PBEsol gives SnGeSi4 in No. 51 (superlattice with 2/2 periodicity) an average bond length from Sn to its 4 closest atoms of 2.551 Å.